{"formula": "α-cristobalite SiO2(101) with 4.9 single silanols per nm²", "case": "band of the O-H stretch of hydrogen-bonded OH bonded to Si (one mode per cell) at the reacting site after the step In-O-H* + HfCl4 → In-O-HfCl3* + HCl (earlier: InMe3 binds at O-H and loses Me as CH4, then H2O replaces the grafted group's Me with OH, releasing CH4 (twice)), 1.6 nm² cell", "xc": "PBEsol", "remark": "not checked against measurements; another conformer than in r2SCAN+rVV10; the product may have lower forms; rough, from few k-points", "integrated IR absorption intensity per cell, summed over both in-plane polarisations [km/mol]": 2600}
{"formula": "(0001) face of beta-Si3N4 carrying 6.0 NH2 sites and 6.0 NH sites per nm²", "case": "band of the rock of CH3 bonded to O (4 modes per cell) at the reacting site after the step N-H* + SiPh(OMe)3 → N-SiPh(OMe)2* + MeOH, A_cell = 1.5 nm²", "xc": "rev-vdW-DF2", "remark": "not checked against measurements; the product may have lower forms", "infrared band strength per cell for out-of-plane polarisation [km/mol]": 7.2}
{"formula": "Si(100)-(2×1), with one H on each dimer atom", "case": "band of the O-C stretch of CH3 bonded to O (mixed with the Si-O stretch of O bonded to C and Si; 2 modes per cell) at the reacting site after the step Si-H* + SiPh(OMe)3 → Si-SiPh(OMe)2* + MeOH, 1.2 nm² cell", "xc": "PBEsol", "remark": "not checked against measurements; the product may have lower forms", "infrared band strength per cell for out-of-plane polarisation [km/mol]": 34}